{"formula": "K2Li2SrP2", "sg": "#166", "case": "-3% biaxial strain in the (0001) plane, other dimensions held", "xc": "r2SCAN meta-GGA", "remark": "doubtful: a control may not isolate what it is meant to, or may not be quite as described", "shortest distance from K to its first shell of neighbours [Å]": 3.209, "longest distance from K to its first shell of neighbours [Å]": 3.225}